Computed values

- Sr3Ag2Zn2P4 [P-3m1], -2.4% biaxial strain in the (10-10) plane: r2SCAN meta-GGA N(E) within ~0.4 eV of EF 0.056 states/eV per atom, E(ε) − E(0) 11.07 meV per atom, average of the two in-plane principal stresses (tension taken as positive) -3.353 GPa
- Cu4 Mg1 Zr1 [F-43m]: mBEEF formation energy per atom -0.21 eV per atom